First-principles data

non-crystalline SiO$_2$ with 4.1 surface OH groups per square nanometer, reaction O-H* + Ru(chd)(CO)3 → O-Ru(CO)3(chd·H)* (Ru(chd)(CO)3 = tricarbonyl(1,3-cyclohexadiene)ruthenium) at a full inhibitor layer of acetic acid (bound by AcOH + OH* → C2H3O2* + H2O; 3.4 per nm²), lateral cell area: 1.45 nm² by ωB97M-V//r2SCAN+rVV10 (remark: not checked against measurements; one patch of a glass that a learned potential made; the slab has a lower form) → transition-state energy (relative to the separated reactants) 2.53 eV, activation barrier (from the adsorbed state) 3.33 eV, shift of the transition-state energy by the inhibitor (inhibited less uninhibited surface, each at its best site) 2.63 eV, reaction energy (from the separated reactants to the adsorbed products) 1.21 eV